* tetragonal chalcocite (copper(I) sulfide), (102) slab: DFT-r2SCAN ionization potential 4.58 eV
* TiZr2O6(110) slab (space group P42/mnm): DFT-r2SCAN ionization potential 7.60 eV
* chalcopyrite BeSnAs2 (space group I-42d), (110) surface: r2SCAN+rVV10 ionization potential 5.15 eV
* sodium silicide(100) slab (space group C2/c): r2SCAN+rVV10 ionization potential 3.28 eV
* beta-bismuth tantalate(010) slab: DFT-r2SCAN ionization potential 5.79 eV
* orthorhombic ZnSiN2 (space group Pna21), (110) surface: DFT-r2SCAN ionization potential 5.03 eV
* Al6Cd4O12Te(110) slab (space group I-43m): DFT-r2SCAN ionization potential 5.35 eV
* BeCdGe2As4 (space group I-4), (100) surface: DFT-r2SCAN ionization potential 5.02 eV
* GeSiS3 (space group P21/c), (100) surface: DFT-r2SCAN ionization potential 6.17 eV
* TaI2Br2 (space group Immm), (011) surface: r2SCAN+rVV10 ionization potential 6.04 eV
* Y2PbSi2Se8(010) slab (space group Cc): r2SCAN+rVV10 ionization potential 5.87 eV
* Pt3Cs2Se4(001) slab (space group Fmmm): DFT-r2SCAN ionization potential 3.50 eV